{"compound": "polar orthorhombic (Pca21) Hf₀.₅Zr₀.₅O₂ with Y on 6.25% of the cation sites and compensating vacancies on 1.56% of the O sites", "system": "film orientation (111), +3% biaxial strain, single quasi-random Hf₁₅Zr₁₅Y₂O₆₃ supercell, lowest unconstrained path located for switching 32 formula units", "method": "r2SCAN+rVV10", "remark": "not checked against measurements", "switching barrier [meV per formula unit]": 5.4}